First-principles data

| Crystal | System | Theory | Remark | Core-level Al 2p3/2 binding energy (from the vacuum level of the adsorbate-free surface, calibrated to one measured line) [eV] |
|---|---|---|---|---|
| hydroxylated (0001) surface of α-Al2O3 with a bridging OH density of 15.3 nm⁻² | Al atom (bonded to 3 C, and to O of the surface) of intact adsorbed AlEt3, adsorbate coverage of 0.73 per nm² | PBEsol ΔSCF on r2SCAN+rVV10 geometries | its lab check passed, but had no case like this; its calibration, in a metal, may not carry over | 76.56 |